First-principles data

crystal	space group	system	expt.	theory	theoretical minimum direct energy gap [eV]
Sn2SSe	Pmn21	+2% isotropic strain within the (010) plane	-	GW (G0W0@PBE)	1.312
InGaS2	Pm	-	-	HSE06@PBE	1.803
BiPS4	Cmcm	-	-	LAK	1.876
zinc blende CdTe	F-43m	+2% (111) biaxial strain, out-of-plane dimension fixed	unstrained CdTe (F-43m): band gap 1.45 eV (298 K)	r2SCAN	0.969
LiAgTa2O6	R32	+3% (0001) biaxial strain, out-of-plane dimension fixed	-	HSE06@PBE	3.992
NaAgCl2	P4/mmm	-	-	PBE0@PBE	5.571
rock-salt SrS	Fm-3m	+1% uniaxial strain along [001]	unstrained SrS (NaCl type, Fm-3m): smallest direct gap 4.83 eV (single crystal, 2 K, direct gap at X point)	WC	2.890
Mg2ZnO3	P-3m1	+1.2% isotropic strain within the (0001) plane	-	PBE	3.398
ScCu2GaO4	P-3m1	+3% isotropic strain within the (0001) plane	-	PBE	1.072
ScInO3	P63/mmc	lattice fixed to that of ScGaO3	-	PBEsol	3.050
SnBr4	P21/c	+0.75% [010]/[001] shear strain	-	rev-vdW-DF2	2.213
SrMg2N2	P-3m1	-	-	r2SCAN	2.294